Relaxed structures from a DFT study of the reaction AlMe3 → AlMe2* + Me* (dissociative adsorption) on bare Ge(100), with buckled dimers (p(2×2))

They can include metastable forms and reference structures, such as a clean host or a free molecule. Learned potentials proposed many of the starting structures, and made any amorphous part.

A slab (AlC3Ge56H25), relaxed in r2SCAN+rVV10 with the first 32 atoms held:
85
Lattice="11.3135 0 0 0 11.3135 0 0 0 27.5" pbc="T T F"
H 3.683 0.842 6.007
H 9.322 0.855 6
H 4.815 1.974 6.007
H 10.459 1.992 6
H 0.855 3.665 6
H 6.498 3.683 6.007
H 1.992 4.802 6
H 7.63 4.815 6.007
H 3.665 6.511 6
H 9.34 6.498 6.007
H 4.802 7.649 6
H 10.472 7.63 6.007
H 0.842 9.34 6.007
H 6.511 9.322 6
H 1.974 10.472 6.007
H 7.649 10.459 6
Ge 2.828 0 6.938
Ge 8.485 0 6.938
Ge 0 2.828 6.938
Ge 5.657 2.828 6.938
Ge 2.828 5.657 6.938
Ge 8.485 5.657 6.938
Ge 0 8.485 6.938
Ge 5.657 8.485 6.938
Ge 1.414 1.414 8.352
Ge 7.071 1.414 8.352
Ge 4.243 4.243 8.352
Ge 9.899 4.243 8.352
Ge 1.414 7.071 8.352
Ge 7.071 7.071 8.352
Ge 4.243 9.899 8.352
Ge 9.899 9.899 8.352
Ge 11.301 0.007 9.759
Ge 8.53 2.788 9.761
Ge 2.788 2.868 9.76
Ge 0.021 5.637 9.756
Ge 5.649 5.669 9.758
Ge 2.867 8.441 9.761
Ge 8.438 8.532 9.755
Ge 5.659 11.312 9.766
Ge 4.214 1.443 11.098
Ge 7.076 4.211 11.08
Ge 9.884 7.086 11.054
Ge 1.443 9.892 11.083
Ge 9.928 1.4 11.262
Ge 1.402 4.256 11.268
Ge 4.257 7.043 11.261
Ge 7.051 9.921 11.26
Ge 8.497 5.655 12.43
Ge 11.31 8.472 12.438
Ge 5.677 2.817 12.48
Ge 2.84 11.291 12.479
Ge 8.459 0.041 12.709
Ge 0.035 2.804 12.736
Ge 2.854 5.623 12.736
Ge 5.618 8.511 12.705
Ge 7.018 1.534 14.049
Ge 9.73 4.181 14.034
Ge 7.146 7.041 13.974
Ge 1.478 7.24 14.037
Ge 9.934 9.834 13.986
Ge 4.126 9.951 14.048
Ge 1.633 1.458 14.101
Ge 4.207 4.032 14.103
Ge 6.35 4.899 14.844
Ge 0.77 10.627 14.844
Ge 10.718 6.254 14.854
Ge 5.153 0.504 15.273
Ge 8.969 8.004 15.326
Ge 8.045 3.222 15.633
Ge 2.44 8.926 15.633
Ge 3.341 2.322 15.768
H 6.738 10.267 16.393
C 6.014 10.955 16.86
H 6.546 0.361 17.48
H 5.811 7.553 17.494
H 5.297 10.388 17.454
Al 8.105 8.673 17.57
H 9.371 10.87 17.871
C 6.637 7.566 18.212
H 6.961 6.527 18.334
C 9.133 10.023 18.522
H 10.089 9.611 18.862
H 6.238 7.904 19.172
H 8.609 10.411 19.398

A slab (AlC3Ge56H25), relaxed in r2SCAN+rVV10 with the first 32 atoms held:
85
Lattice="11.3135 0 0 0 11.3135 0 0 0 27.5" pbc="T T F"
H 3.683 0.842 6.007
H 9.322 0.855 6
H 4.815 1.974 6.007
H 10.459 1.992 6
H 0.855 3.665 6
H 6.498 3.683 6.007
H 1.992 4.802 6
H 7.63 4.815 6.007
H 3.665 6.511 6
H 9.34 6.498 6.007
H 4.802 7.649 6
H 10.472 7.63 6.007
H 0.842 9.34 6.007
H 6.511 9.322 6
H 1.974 10.472 6.007
H 7.649 10.459 6
Ge 2.828 0 6.938
Ge 8.485 0 6.938
Ge 0 2.828 6.938
Ge 5.657 2.828 6.938
Ge 2.828 5.657 6.938
Ge 8.485 5.657 6.938
Ge 0 8.485 6.938
Ge 5.657 8.485 6.938
Ge 1.414 1.414 8.352
Ge 7.071 1.414 8.352
Ge 4.243 4.243 8.352
Ge 9.899 4.243 8.352
Ge 1.414 7.071 8.352
Ge 7.071 7.071 8.352
Ge 4.243 9.899 8.352
Ge 9.899 9.899 8.352
Ge 11.3 0.008 9.759
Ge 8.529 2.789 9.761
Ge 2.788 2.869 9.76
Ge 0.02 5.637 9.756
Ge 5.649 5.67 9.758
Ge 2.868 8.441 9.761
Ge 8.438 8.533 9.754
Ge 5.658 11.312 9.766
Ge 4.213 1.443 11.097
Ge 7.076 4.213 11.081
Ge 9.884 7.086 11.053
Ge 1.443 9.893 11.082
Ge 9.928 1.401 11.262
Ge 1.401 4.256 11.268
Ge 4.256 7.042 11.261
Ge 7.05 9.921 11.26
Ge 8.496 5.658 12.433
Ge 11.31 8.473 12.434
Ge 5.677 2.817 12.478
Ge 2.839 11.293 12.479
Ge 8.459 0.041 12.707
Ge 0.035 2.805 12.738
Ge 2.853 5.623 12.737
Ge 5.617 8.511 12.706
Ge 7.019 1.535 14.048
Ge 9.73 4.184 14.036
Ge 7.143 7.042 13.979
Ge 1.477 7.242 14.036
Ge 9.931 9.832 13.981
Ge 4.125 9.953 14.046
Ge 1.63 1.455 14.104
Ge 4.205 4.029 14.103
Ge 6.347 4.898 14.843
Ge 0.762 10.625 14.845
Ge 10.717 6.258 14.855
Ge 5.156 0.502 15.272
Ge 8.969 8.007 15.327
Ge 8.044 3.223 15.632
Ge 2.438 8.928 15.63
Ge 3.341 2.318 15.77
H 6.736 10.246 16.367
C 6.026 10.939 16.849
H 5.312 10.375 17.447
H 6.573 0.337 17.467
H 5.903 7.52 17.532
Al 8.148 8.736 17.569
H 9.44 10.932 17.803
C 6.692 7.654 18.278
H 7.046 6.652 18.543
C 9.204 10.099 18.472
H 10.161 9.685 18.807
H 6.237 8.091 19.17
H 8.695 10.507 19.348

A slab (AlC3Ge56H25), relaxed in r2SCAN+rVV10 with the first 32 atoms held:
85
Lattice="11.3135 0 0 0 11.3135 0 0 0 27.5" pbc="T T F"
H 3.683 0.842 6.007
H 9.322 0.855 6
H 4.815 1.974 6.007
H 10.459 1.992 6
H 0.855 3.665 6
H 6.498 3.683 6.007
H 1.992 4.802 6
H 7.63 4.815 6.007
H 3.665 6.511 6
H 9.34 6.498 6.007
H 4.802 7.649 6
H 10.472 7.63 6.007
H 0.842 9.34 6.007
H 6.511 9.322 6
H 1.974 10.472 6.007
H 7.649 10.459 6
Ge 2.828 0 6.938
Ge 8.485 0 6.938
Ge 0 2.828 6.938
Ge 5.657 2.828 6.938
Ge 2.828 5.657 6.938
Ge 8.485 5.657 6.938
Ge 0 8.485 6.938
Ge 5.657 8.485 6.938
Ge 1.414 1.414 8.352
Ge 7.071 1.414 8.352
Ge 4.243 4.243 8.352
Ge 9.899 4.243 8.352
Ge 1.414 7.071 8.352
Ge 7.071 7.071 8.352
Ge 4.243 9.899 8.352
Ge 9.899 9.899 8.352
Ge 11.302 0.017 9.756
Ge 8.522 2.796 9.762
Ge 2.784 2.873 9.764
Ge 0.02 5.637 9.761
Ge 5.639 5.669 9.756
Ge 2.861 8.448 9.762
Ge 8.454 8.516 9.756
Ge 5.662 11.309 9.764
Ge 4.217 1.438 11.094
Ge 7.078 4.232 11.083
Ge 9.89 7.08 11.08
Ge 1.423 9.891 11.084
Ge 7.061 9.909 11.245
Ge 9.934 1.414 11.258
Ge 1.401 4.256 11.28
Ge 4.242 7.037 11.258
Ge 5.667 2.822 12.48
Ge 8.541 5.602 12.46
Ge 0.056 8.426 12.462
Ge 2.833 11.303 12.479
Ge 8.476 0.017 12.684
Ge 5.639 8.495 12.684
Ge 11.303 2.84 12.751
Ge 2.818 5.667 12.751
Ge 7.101 7.001 14.019
Ge 9.972 9.871 14.02
Ge 1.586 1.463 14.07
Ge 7.123 1.56 14.069
Ge 4.196 4.072 14.069
Ge 9.803 4.287 14.096
Ge 1.372 7.167 14.101
Ge 4.098 9.85 14.067
Ge 4.985 0.675 14.826
Ge 6.367 4.832 14.861
Ge 9.281 7.692 14.86
Ge 0.828 10.604 14.863
Ge 10.967 6.002 15.49
Ge 3.301 2.358 15.684
Ge 8.127 3.236 15.675
Ge 2.426 8.844 15.676
H 0.198 2.814 16.445
H 2.824 5.408 16.521
C 0.12 3.115 17.496
C 2.479 5.519 17.555
H 10.42 2.867 17.828
Al 0.576 5.02 17.833
H 2.683 6.552 17.854
H 0.813 2.47 18.052
H 3.12 4.87 18.165
H 9.791 5.812 19.123
C 10.869 5.974 19.217
H 11.041 7.054 19.196
H 11.153 5.628 20.217

A slab (AlC3Ge56H25), relaxed in r2SCAN+rVV10 with the first 32 atoms held:
85
Lattice="11.3135 0 0 0 11.3135 0 0 0 27.5" pbc="T T F"
H 3.683 0.842 6.007
H 9.322 0.855 6
H 4.815 1.974 6.007
H 10.459 1.992 6
H 0.855 3.665 6
H 6.498 3.683 6.007
H 1.992 4.802 6
H 7.63 4.815 6.007
H 3.665 6.511 6
H 9.34 6.498 6.007
H 4.802 7.649 6
H 10.472 7.63 6.007
H 0.842 9.34 6.007
H 6.511 9.322 6
H 1.974 10.472 6.007
H 7.649 10.459 6
Ge 2.828 0 6.938
Ge 8.485 0 6.938
Ge 0 2.828 6.938
Ge 5.657 2.828 6.938
Ge 2.828 5.657 6.938
Ge 8.485 5.657 6.938
Ge 0 8.485 6.938
Ge 5.657 8.485 6.938
Ge 1.414 1.414 8.352
Ge 7.071 1.414 8.352
Ge 4.243 4.243 8.352
Ge 9.899 4.243 8.352
Ge 1.414 7.071 8.352
Ge 7.071 7.071 8.352
Ge 4.243 9.899 8.352
Ge 9.899 9.899 8.352
Ge 11.307 0.006 9.763
Ge 8.523 2.791 9.753
Ge 2.787 2.866 9.763
Ge 0.014 5.646 9.758
Ge 5.644 5.67 9.759
Ge 2.875 8.439 9.759
Ge 8.447 8.527 9.763
Ge 5.667 11.299 9.759
Ge 4.229 1.429 11.081
Ge 7.089 4.224 11.073
Ge 9.884 7.084 11.08
Ge 1.44 9.873 11.084
Ge 9.913 1.401 11.253
Ge 1.396 4.265 11.265
Ge 4.261 7.054 11.269
Ge 7.048 9.918 11.266
Ge 5.629 2.854 12.443
Ge 8.459 5.685 12.441
Ge 2.828 0.001 12.469
Ge 11.311 8.485 12.469
Ge 8.49 0.009 12.718
Ge 11.304 2.823 12.718
Ge 2.841 5.638 12.729
Ge 5.676 8.474 12.729
Ge 7.018 1.536 14.023
Ge 4.29 4.119 14.038
Ge 9.779 4.297 14.022
Ge 7.196 7.024 14.038
Ge 1.563 1.444 14.066
Ge 1.457 7.219 14.055
Ge 9.87 9.75 14.067
Ge 4.093 9.858 14.055
Ge 4.883 0.707 14.847
Ge 10.61 6.43 14.849
Ge 0.7 10.613 14.86
Ge 7.852 3.463 15.337
Ge 6.071 5.245 15.328
Ge 3.264 2.445 15.632
Ge 8.869 8.05 15.633
Ge 2.401 8.913 15.661
H 2.595 5.344 17.029
H 5.958 8.734 16.991
H 9.178 2.129 17.057
C 8.412 2.901 17.137
Al 4.914 6.408 17.202
H 7.553 2.504 17.677
H 8.817 3.758 17.676
C 5.664 8.095 17.829
C 3.245 5.643 17.858
H 3.417 4.737 18.448
H 6.571 7.94 18.423
H 4.944 8.647 18.439
H 2.695 6.357 18.477

A slab (AlC3Ge56H25), relaxed in r2SCAN+rVV10 with the first 32 atoms held:
85
Lattice="11.3135 0 0 0 11.3135 0 0 0 27.5" pbc="T T F"
H 3.683 0.842 6.007
H 9.322 0.855 6
H 4.815 1.974 6.007
H 10.459 1.992 6
H 0.855 3.665 6
H 6.498 3.683 6.007
H 1.992 4.802 6
H 7.63 4.815 6.007
H 3.665 6.511 6
H 9.34 6.498 6.007
H 4.802 7.649 6
H 10.472 7.63 6.007
H 0.842 9.34 6.007
H 6.511 9.322 6
H 1.974 10.472 6.007
H 7.649 10.459 6
Ge 2.828 0 6.938
Ge 8.485 0 6.938
Ge 0 2.828 6.938
Ge 5.657 2.828 6.938
Ge 2.828 5.657 6.938
Ge 8.485 5.657 6.938
Ge 0 8.485 6.938
Ge 5.657 8.485 6.938
Ge 1.414 1.414 8.352
Ge 7.071 1.414 8.352
Ge 4.243 4.243 8.352
Ge 9.899 4.243 8.352
Ge 1.414 7.071 8.352
Ge 7.071 7.071 8.352
Ge 4.243 9.899 8.352
Ge 9.899 9.899 8.352
Ge 11.306 0.007 9.763
Ge 8.522 2.79 9.754
Ge 2.787 2.867 9.763
Ge 0.015 5.647 9.758
Ge 5.643 5.67 9.759
Ge 2.875 8.438 9.759
Ge 8.446 8.528 9.762
Ge 5.666 11.301 9.759
Ge 4.228 1.431 11.083
Ge 7.087 4.223 11.073
Ge 9.884 7.085 11.078
Ge 1.44 9.873 11.083
Ge 9.912 1.401 11.254
Ge 1.396 4.265 11.265
Ge 4.261 7.054 11.27
Ge 7.047 9.918 11.265
Ge 5.627 2.858 12.447
Ge 8.456 5.687 12.437
Ge 2.825 0.003 12.47
Ge 11.309 8.489 12.468
Ge 8.486 0.01 12.718
Ge 11.304 2.825 12.717
Ge 2.839 5.639 12.73
Ge 5.674 8.477 12.73
Ge 7.014 1.535 14.024
Ge 4.287 4.122 14.046
Ge 9.775 4.297 14.016
Ge 7.194 7.026 14.034
Ge 1.561 1.446 14.068
Ge 1.455 7.221 14.053
Ge 9.866 9.753 14.066
Ge 4.089 9.859 14.057
Ge 10.606 6.43 14.842
Ge 4.881 0.706 14.856
Ge 0.697 10.615 14.863
Ge 7.852 3.461 15.332
Ge 6.077 5.248 15.325
Ge 3.257 2.446 15.639
Ge 8.87 8.05 15.63
Ge 2.399 8.911 15.66
H 5.893 8.746 16.88
H 9.184 2.133 17.056
C 8.419 2.906 17.133
Al 5.022 6.368 17.284
H 2.697 5.35 17.457
H 7.561 2.514 17.68
H 8.827 3.765 17.665
C 5.687 8.137 17.764
C 3.515 5.508 18.168
H 6.631 8.074 18.315
H 4.964 8.673 18.385
H 3.768 4.518 18.557
H 3.127 6.114 18.99

A slab (AlC3Ge56H25), relaxed in r2SCAN+rVV10 with the first 32 atoms held:
85
Lattice="11.3135 0 0 0 11.3135 0 0 0 27.5" pbc="T T F"
H 3.683 0.842 6.007
H 9.322 0.855 6
H 4.815 1.974 6.007
H 10.459 1.992 6
H 0.855 3.665 6
H 6.498 3.683 6.007
H 1.992 4.802 6
H 7.63 4.815 6.007
H 3.665 6.511 6
H 9.34 6.498 6.007
H 4.802 7.649 6
H 10.472 7.63 6.007
H 0.842 9.34 6.007
H 6.511 9.322 6
H 1.974 10.472 6.007
H 7.649 10.459 6
Ge 2.828 0 6.938
Ge 8.485 0 6.938
Ge 0 2.828 6.938
Ge 5.657 2.828 6.938
Ge 2.828 5.657 6.938
Ge 8.485 5.657 6.938
Ge 0 8.485 6.938
Ge 5.657 8.485 6.938
Ge 1.414 1.414 8.352
Ge 7.071 1.414 8.352
Ge 4.243 4.243 8.352
Ge 9.899 4.243 8.352
Ge 1.414 7.071 8.352
Ge 7.071 7.071 8.352
Ge 4.243 9.899 8.352
Ge 9.899 9.899 8.352
Ge 11.305 0.012 9.757
Ge 8.525 2.788 9.761
Ge 2.783 2.873 9.76
Ge 0.014 5.643 9.761
Ge 5.645 5.667 9.756
Ge 2.871 8.444 9.762
Ge 8.45 8.52 9.757
Ge 5.662 11.306 9.762
Ge 4.217 1.439 11.084
Ge 7.091 4.234 11.076
Ge 9.882 7.085 11.083
Ge 1.429 9.882 11.08
Ge 7.056 9.912 11.25
Ge 9.928 1.4 11.259
Ge 1.397 4.258 11.272
Ge 4.261 7.042 11.263
Ge 5.669 2.829 12.457
Ge 8.516 5.621 12.455
Ge 0.05 8.439 12.451
Ge 2.829 11.307 12.469
Ge 11.305 2.831 12.735
Ge 2.829 5.66 12.734
Ge 5.658 8.488 12.71
Ge 8.487 11.309 12.7
Ge 7.103 1.562 14.037
Ge 7.182 7.024 14.014
Ge 9.925 9.755 13.997
Ge 1.571 1.445 14.067
Ge 4.209 4.07 14.062
Ge 9.768 4.259 14.053
Ge 1.408 7.199 14.058
Ge 4.092 9.864 14.053
Ge 0.746 10.599 14.844
Ge 4.972 0.686 14.852
Ge 6.363 4.885 14.858
Ge 10.875 6.101 15.252
Ge 9.056 7.824 15.395
Ge 8.093 3.233 15.644
Ge 3.272 2.377 15.685
Ge 2.408 8.884 15.651
H 6.384 10.156 16.389
Al 8.826 9.651 16.989
H 7.158 0.29 17.088
H 0.832 4.849 17.066
C 0.055 5.615 17.096
C 7.079 10.514 17.154
H 10.499 5.223 17.623
H 0.438 6.491 17.62
H 11.271 9.631 17.882
H 10.596 11.266 17.879
C 10.362 10.211 18.056
H 6.639 10.28 18.13
H 10.115 10.126 19.12

A slab (AlC3Ge56H25), relaxed in r2SCAN+rVV10 with the first 32 atoms held:
85
Lattice="11.3135 0 0 0 11.3135 0 0 0 27.5" pbc="T T F"
H 3.683 0.842 6.007
H 9.322 0.855 6
H 4.815 1.974 6.007
H 10.459 1.992 6
H 0.855 3.665 6
H 6.498 3.683 6.007
H 1.992 4.802 6
H 7.63 4.815 6.007
H 3.665 6.511 6
H 9.34 6.498 6.007
H 4.802 7.648 6
H 10.472 7.63 6.007
H 0.842 9.34 6.007
H 6.511 9.322 6
H 1.974 10.472 6.007
H 7.648 10.459 6
Ge 2.828 0 6.938
Ge 8.485 0 6.938
Ge 0 2.828 6.938
Ge 5.657 2.828 6.938
Ge 2.828 5.657 6.938
Ge 8.485 5.657 6.938
Ge 0 8.485 6.938
Ge 5.657 8.485 6.938
Ge 1.414 1.414 8.352
Ge 7.071 1.414 8.352
Ge 4.243 4.243 8.352
Ge 9.899 4.243 8.352
Ge 1.414 7.071 8.352
Ge 7.071 7.071 8.352
Ge 4.243 9.899 8.352
Ge 9.899 9.899 8.352
Ge 8.537 2.789 9.748
Ge 11.312 0.009 9.764
Ge 2.784 2.87 9.754
Ge 5.644 5.674 9.758
Ge 11.307 5.657 9.766
Ge 2.872 8.455 9.765
Ge 8.444 8.521 9.762
Ge 5.67 11.279 9.755
Ge 4.228 1.419 11.051
Ge 7.119 4.242 11.054
Ge 9.86 7.091 11.112
Ge 1.445 9.894 11.106
Ge 1.391 4.272 11.248
Ge 9.92 1.395 11.255
Ge 4.257 7.064 11.263
Ge 7.039 9.885 11.274
Ge 5.673 2.824 12.358
Ge 2.825 0.055 12.5
Ge 8.417 5.704 12.501
Ge 0 8.496 12.477
Ge 11.299 2.852 12.711
Ge 2.823 5.657 12.7
Ge 8.491 11.293 12.692
Ge 5.662 8.449 12.772
Ge 4.364 4.152 13.884
Ge 7.043 1.52 13.961
Ge 9.768 4.288 14.025
Ge 1.515 1.473 14.103
Ge 1.442 7.226 14.06
Ge 9.845 9.741 14.07
Ge 4.061 9.847 14.067
Ge 7.128 6.983 14.168
Ge 4.943 0.661 14.819
Ge 10.597 6.415 14.86
Ge 0.667 10.616 14.87
Ge 7.849 3.416 15.31
Ge 3.37 2.471 15.454
Ge 6.015 5.131 15.45
Ge 8.871 8.046 15.677
Ge 2.363 8.928 15.679
H 2.287 5.703 16.47
H 9.325 2.067 16.895
C 8.517 2.781 17.051
Al 4.311 4.295 17.229
C 2.776 5.497 17.426
H 7.712 2.306 17.609
H 8.892 3.632 17.62
H 3.059 6.461 17.86
H 2.03 5.04 18.085
H 5.558 2.371 18.434
C 5.123 3.328 18.73
H 5.913 3.914 19.209
H 4.361 3.116 19.486
